Formula & System & Functional & Remark & Result \\
\hline
underdense amorphous InGaZnO4 of density 5.53 g/cm³ & In atom (with a share of the trapped electrons; neighbours O at 2.16, 2.23, 2.28 and 2.42 Å; nearest metal In at 2.86 Å; 3.99 Å from the defect) at interstitial H (charge -1; as a hydroxyl; nearest metals Zn at 2.5 Å, Zn at 2.5 Å, In at 2.6 Å, Ga at 2.7 Å and Ga at 2.9 Å) & r²SCAN & such values missed their lab check, which had only other elements; a learned potential made the glass; metals trap two of the electrons, and in HSE06 such forms are almost never as stable as charge +1; the sign means little, as η is near 1 & quadrupole coupling C_Q of ¹¹⁵In 230 MHz; field-gradient asymmetry η 0.92 \\
gas-phase ion-pair formation e⁻ + NMe2Pr → CH3NCH2CH2CH3⁺ (rearranged) + CH3⁻ + e⁻ & parent molecule: N,N-dimethylpropylamine & r²SCAN-D4//ωB97X-D3(BJ) & not checked against measurements & thermochemical threshold energy at 0 K 8.23 eV \\
O2 as a molecular interstitial in an amorphous oxide with cation composition Ga:Zn = 2:1 & site adjoining a void, optimized at q = 0 to O2 of spin multiplicity 3, one O with a 2.44 Å bond to Zn, the other with no M–O bond & r²SCAN & a learned potential made the glass; not checked against measurements, and a related check on crystals missed; one site in one model & transition level below conduction band (0/-2) 0.55 eV; transition level below conduction band (0/-1) 0.61 eV; transition level below conduction band (-1/-2) 0.49 eV \\
amorphous HfO2 with 6.7 F per nm² & reaction Hf* + F* + SiH4(g) → HfH* + SiH3F(g) at a top Hf atom (originally bonded to 5 F and 1 O), 1.19 nm² cell & HSE06-D3(BJ)//r²SCAN+rVV10 & not checked against measurements; one patch of a glass that a learned potential made; the surface is metastable, as it has a lower form & reaction energy of the ligand's uptake 0.88 eV \\